fluorinated monoclinic HfO2(001), with 7.6 bridging F per nm², surface F atom (bonded to 2 Hf, and to Hf of the adsorbate; 0.1 Å above the adsorbate-free surface's top heavy atom) beside intact adsorbed Hf(NMe2)4, coverage 0.95 per nm²; r²SCAN+rVV10 (remark: one of several forms of this termination; the surface is metastable, as it has a lower form); minimum F–Hf bond length 2.14 Å; maximum bond distance r_max(F–Hf) 2.19 Å; F–Hf bond length to the adsorbate 2.40 Å